Computed values

At the optB88-vdW//r²SCAN+rVV10 level, the reaction [C6H6N]* + Hf(NMe2)4 → NMe2* + [C6H6N]Hf(NMe2)3 (Hf(NMe2)4 = tetrakis(dimethylamido)hafnium) at a full inhibitor layer of aniline (bound by aniline + OH* → C6H6N* + H2O; 4.9 per nm²), less one molecule per cell, on (0001) facet of wurtzite-type ZnO bearing 5.6 bridging hydroxyl (OH) groups per square nanometer (1.44 nm² cell) (remark: not checked against measurements; a surface atom is drawn up, over an unknown barrier; in the adsorbed product the ligand only bridges to the surface; other bonds change too; the polar slab has an unscreened field) shows a ΔE_rxn (separated reactants → adsorbed products) of 1.15 eV.
At the optB88-vdW//r²SCAN+rVV10 level, the reaction Hf(NMe2)4 → C8H23HfN4* + H* (by C-H scission; Hf(NMe2)4 = tetrakis(dimethylamido)hafnium) at a full inhibitor layer of tris(dimethylamino)(methyl)silane (bound by SiMe(NMe2)3 → SiC5H15N2* + C2H6N*; 1.3 per nm²) on bare W(110) surface (1.48 nm² cell) (remark: not checked against measurements; a product has no bond to the surface, and might desorb; the inhibitors move aside, over an unknown barrier) shows a ΔE_rxn (separated reactants → adsorbed products) of 0.06 eV.
According to rev-vdW-DF2//r²SCAN+rVV10, the reaction Si3H8 → SiH(SiH3)2* + H* on p(2×2) asymmetric-dimer structure of clean Ge(100) (1.28 nm² cell) (remark: not checked against measurements) has a ΔE_rxn (separated reactants → adsorbed products) of -1.66 eV.
According to r²SCAN+rVV10, the reaction HfCp(NMe2)3 → Hf(C5H5)(NMe2)2* + NMe2* (HfCp(NMe2)3 = (cyclopentadienyl)tris(dimethylamido)hafnium) at a full inhibitor layer of thiophene (bound by thiophene → C4H3S* + ½ H2; 4.7 per nm²), less one molecule per cell, on bare Cu(111) surface (1.48 nm² cell) (remark: not checked against measurements; a surface atom is drawn up, over an unknown barrier; the inhibitors move aside, over an unknown barrier) has a ΔE_rxn (separated reactants → adsorbed products) of 1.06 eV.
At the optB88-vdW//r²SCAN+rVV10 level, the reaction HfCp(NMe2)3 → C11H22HfN3* + H* (by C-H scission; HfCp(NMe2)3 = (cyclopentadienyl)tris(dimethylamido)hafnium) on bare Pt(111) surface (1.07 nm² cell) (remark: not checked against measurements; its electronic state is in doubt) shows an energy of the adsorbed products relative to the separated reactants, with surface annealing of -2.86 eV.
At the rev-vdW-DF2//r²SCAN+rVV10 level, the reaction OH* + OctPO3H2 → C8H18O3P* + H2O (with further changes of bonds; OctPO3H2 = octylphosphonic acid) on amorphous HfO₂ surface with an OH density of 6.7 nm⁻² (2.39 nm² cell) (remark: not checked against measurements; one patch of a glass that a learned potential made; other bonds change too) shows a reaction energy from the separated reactants to the separated products of -2.25 eV.
According to optB88-vdW//r²SCAN+rVV10, the reaction Mo(CO)6 → Mo(CO)5* + CO* at a full inhibitor layer of acetic acid (bound by AcOH → C2H3O* + O* + ½ H2; 3.9 per nm²), less one molecule per cell, on bare Mo(110) surface (1.54 nm² cell) (remark: not checked against measurements) has a ΔE_rxn (separated reactants → adsorbed products) of -1.49 eV.
According to optB88-vdW//r²SCAN+rVV10, the reaction Ge-H* + MoF6 → Ge-MoF5* + HF on H-covered Si₀.₅Ge₀.₅(100)-(2×1) in which both atoms of every dimer carry one H each (1.22 nm² cell) (remark: not checked against measurements; one random arrangement of the alloy) has a ΔE_rxn (separated reactants → adsorbed products) of 0.01 eV, a reaction energy from the separated reactants to the separated products of 0.16 eV and an energy of desorption of the volatile product of 0.14 eV.
According to optB88-vdW//r²SCAN+rVV10, the reaction Ru(tmm)(CO)3 → Ru(tmm)(CO)2* + CO* (Ru(tmm)(CO)3 = tricarbonyl(trimethylenemethane)ruthenium) at a full inhibitor layer of pentanenitrile (bound by BuCN → C5H8N* + ½ H2; 2.8 per nm²) on clean TiN (100) facet (1.78 nm² cell) (remark: not checked against measurements) has a ΔE_rxn (separated reactants → adsorbed products) of -0.37 eV.
At the r²SCAN+rVV10 level, the reaction O-[C3H9Si]* + SiH(NMe2)3 → O-SiH(NMe2)2* + [C3H9Si]NMe2 (SiH(NMe2)3 = tris(dimethylamino)silane) at a full inhibitor layer of (dimethylamino)trimethylsilane (bound by SiMe3(NMe2) + H* → SiC3H9* + C2H7N; 0.7 per nm²) on methylated amorphous SiO₂ as a model for SiOCH, with 2.8 Si–CH₃ nm⁻² and 1.4 OH nm⁻² (1.45 nm² cell) (remark: not checked against measurements; one patch of a glass that a learned potential made; the slab may have a lower form) shows a ΔE_rxn (separated reactants → adsorbed products) of -0.41 eV and a reaction energy from the separated reactants to the separated products of -0.10 eV.
At the r²SCAN+rVV10 level, the reaction Cu(dmap)2 → Cu(dmap)* + dmap* (Cu(dmap)2 = bis(1-dimethylamino-2-propoxo)copper) on bare Ru(0001) surface (1.57 nm² cell) (remark: not checked against measurements) shows an energy of the adsorbed products relative to the separated reactants, with surface annealing of -4.75 eV.
At the optB88-vdW//r²SCAN+rVV10 level, the reaction O-H* + Ru(tmm)(CO)3 → O-Ru(CO)3(tmm·H)* (Ru(tmm)(CO)3 = tricarbonyl(trimethylenemethane)ruthenium) at a full inhibitor layer of ethanol (bound by EtOH + OH* → C2H5O* + H2O; 3.4 per nm²) on amorphous MoO₃ with 4.1 OH/nm² (model of the native oxide on Mo) (1.46 nm² cell) (remark: not checked against measurements; one patch of a glass that a learned potential made) shows a ΔE_rxn (separated reactants → adsorbed products) of -1.40 eV.
According to optB88-vdW//r²SCAN+rVV10, the reaction Ru(EtCp)2 → C14H17Ru* + H* (by C-H scission; Ru(EtCp)2 = bis(ethylcyclopentadienyl)ruthenium) on bare Ta(110) surface (1.23 nm² cell) (remark: not checked against measurements) has a ΔE_rxn (separated reactants → adsorbed products) of -3.93 eV.
According to rev-vdW-DF2//r²SCAN+rVV10, the reaction O-H* + MoF6 → O-MoF5* + HF (with that O pulled off the surface in the product's settled form) on amorphous InGaZnO₄ surface with an OH density of 6.9 nm⁻² (1.16 nm² cell) (remark: not checked against measurements; one patch of a glass that a learned potential made; other bonds change too; the slab has a lower form) has a ΔE_rxn (separated reactants → adsorbed products) of -1.32 eV, a reaction energy from the separated reactants to the separated products of -0.42 eV and an energy of desorption of the volatile product of 0.90 eV.
According to rev-vdW-DF2//r²SCAN+rVV10, the reaction O-H* + RuCpEt(CO)2 → O-RuEt(CO)2* + CpH (RuCpEt(CO)2 = dicarbonyl(cyclopentadienyl)(ethyl)ruthenium) on wurtzite CoO(0001) with 5.7 bridging OH per nm² (a model of cobalt's native oxide) (1.40 nm² cell) (remark: not checked against measurements; this method nearly closes the oxide's gap) has a ΔE_rxn (separated reactants → adsorbed products) of -0.13 eV, a reaction energy from the separated reactants to the separated products of 0.08 eV and an energy of desorption of the volatile product of 0.22 eV.
At the rev-vdW-DF2//r²SCAN+rVV10 level, the reaction Ru(dmpd)* + H2 → RuH* + Hdmpd on β-Si3N4(0001) with 6.0 OH and 6.0 NH per nm², carrying the product of O-H* + Ru(dmpd)2 → O-Ru(dmpd)* + Hdmpd (1.50 nm² cell) (remark: not checked against measurements; the precursor's own reaction is doubtful; the slab has a lower form) shows a ΔE_rxn (separated reactants → adsorbed products) of -0.10 eV, a reaction energy from the separated reactants to the separated products of 2.93 eV, an energy of the separated products relative to the separated reactants, with surface annealing of 2.50 eV and an energy of desorption of the volatile product of 3.03 eV.